Relaxed structures from a DFT study of Ti on Hf's site next to Zr on Hf's site in HfO2 (Pca21)

They can include metastable forms, forms that only their symmetry keeps from distorting, and reference structures, such as a clean host or a free molecule. Many lattices were held, and may come from another functional. Learned potentials proposed many of the starting structures, and made any amorphous part.

A supercell with the defect (46 Hf, 96 O, 1 Ti and 1 Zr atoms, charge -1, net moment 1 μB), relaxed in HSE06:
144
Lattice="-5.2461 -10.0602 5.0588 -5.2461 5.0301 -10.1176 5.2461 -5.0301 -10.1176" pbc="T T T"
Hf -0.179 -1.138 -17.739
O -1.401 0.194 -16.45
O -1.416 -4.847 -16.439
O -0.707 -2.166 -15.904
Hf -2.463 -6.221 -15.17
Hf 0.167 -3.848 -15.173
Hf -2.443 -1.172 -15.178
O -3.833 -5.213 -13.911
O -1.212 -4.84 -13.909
O -3.835 -0.188 -13.913
O -1.212 0.187 -13.918
O -1.914 -7.197 -13.359
O -4.54 -2.858 -13.36
O 0.697 -2.859 -13.368
O -1.921 -2.168 -13.369
O -4.526 -7.879 -13.333
Hf -2.815 -8.885 -12.654
Hf -5.412 -6.217 -12.639
Hf -0.175 -6.205 -12.643
Hf -2.797 -3.857 -12.643
Hf 2.456 -3.87 -12.644
Hf -0.174 -1.174 -12.646
Hf -2.803 1.178 -12.64
O -4.032 -10.251 -11.388
O -1.409 -9.868 -11.381
O -4.031 -5.219 -11.38
O 1.195 -5.217 -11.385
O 3.8 -4.885 -11.427
O -1.416 -4.843 -11.38
O -4.035 -0.19 -11.382
O -1.412 0.185 -11.388
O -3.324 -7.897 -10.822
O -5.943 -7.192 -10.814
O -0.706 -7.199 -10.826
O -3.33 -2.861 -10.834
O 1.9 -2.877 -10.84
O -5.951 -2.171 -10.829
O -0.71 -2.171 -10.84
O -3.322 2.157 -10.823
Hf -2.445 -11.233 -10.115
Hf -5.068 -8.887 -10.115
Hf 0.175 -8.891 -10.104
Hf -2.451 -6.209 -10.11
Hf 2.809 -6.18 -10.122
Hf -5.079 -3.861 -10.11
Hf 0.163 -3.862 -10.116
Hf -2.453 -1.171 -10.116
Hf -5.074 1.175 -10.108
O -3.836 -10.249 -8.858
O -3.837 -5.219 -8.852
O 1.395 -5.224 -8.858
O -6.459 -4.848 -8.85
O 4.01 -4.819 -8.876
O -3.837 -0.19 -8.851
O -1.216 0.189 -8.862
O -1.209 -9.886 -8.844
O -1.22 -4.844 -8.85
O -6.457 0.186 -8.849
O -1.924 -12.236 -8.308
O -4.538 -7.894 -8.301
O 0.703 -7.891 -8.295
O -7.165 -7.199 -8.299
O -1.917 -7.202 -8.3
O 3.331 -7.195 -8.308
O -4.54 -2.861 -8.301
O 0.709 -2.859 -8.314
O -7.164 -2.173 -8.297
O -1.915 -2.172 -8.312
O -4.544 2.177 -8.307
Hf -2.794 -8.894 -7.581
Hf 2.452 -8.883 -7.582
Hf -5.421 -6.205 -7.58
Hf -0.171 -6.203 -7.581
Hf -8.07 -3.861 -7.554
Hf -2.796 -3.857 -7.583
Hf 2.458 -3.866 -7.599
Hf -5.425 -1.177 -7.577
Hf -0.171 -1.171 -7.593
Hf -2.803 1.183 -7.585
Hf -0.18 -11.27 -7.548
O -4.04 -10.241 -6.336
O 1.211 -10.25 -6.319
O -1.403 -9.871 -6.319
O -9.245 -5.241 -6.328
O -4.025 -5.22 -6.323
O 1.22 -5.216 -6.326
O -6.638 -4.835 -6.324
O -1.405 -4.84 -6.322
O -4.036 -0.183 -6.324
O -1.407 0.186 -6.338
O -0.721 -12.268 -5.775
O -3.324 -7.891 -5.775
O 1.917 -7.889 -5.772
O -5.954 -7.198 -5.776
O -0.703 -7.199 -5.773
O -8.57 -2.869 -5.772
O -3.328 -2.858 -5.779
O 1.925 -2.864 -5.769
O -5.947 -2.169 -5.767
O -0.703 -2.171 -5.787
O -3.324 2.166 -5.772
Zr -2.432 -11.27 -5.057
Hf -5.073 -8.884 -5.058
Hf 0.173 -8.889 -5.051
Hf -7.716 -6.185 -5.064
Hf -2.446 -6.201 -5.051
Hf -5.072 -3.858 -5.054
Hf -2.443 -1.172 -5.055
Ti 0.218 -13.899 -5.011
Hf 0.181 -3.847 -5.047
O -3.846 -10.241 -3.796
O -1.204 -9.868 -3.785
O -9.092 -5.213 -3.8
O -3.835 -5.214 -3.793
O -6.465 -4.84 -3.798
O -1.209 -4.846 -3.793
O -3.835 -0.192 -3.797
O -1.21 0.19 -3.813
O -4.541 -7.885 -3.251
O -1.914 -2.175 -3.261
O -1.926 -12.213 -3.205
O -7.171 -7.193 -3.243
O -1.916 -7.203 -3.249
O -4.541 -2.861 -3.246
O 0.704 -2.855 -3.238
Hf -2.794 -8.895 -2.532
Hf -5.426 -6.2 -2.527
Hf -0.176 -6.205 -2.521
Hf -2.795 -3.847 -2.516
Hf -0.169 -1.144 -2.499
O -4.029 -10.251 -1.272
O -1.411 -9.866 -1.258
O -4.037 -5.219 -1.262
O -1.414 -4.85 -1.262
O -3.327 -7.889 -0.73
O -5.954 -7.204 -0.727
O -3.331 -2.856 -0.718
O -0.706 -2.184 -0.718
Hf -2.448 -11.232 0.008
Hf -5.068 -8.888 -0.006
Hf -2.456 -6.209 0.015
O -3.842 -10.244 1.257
O -3.828 -5.211 1.268
O -4.534 -7.881 1.783
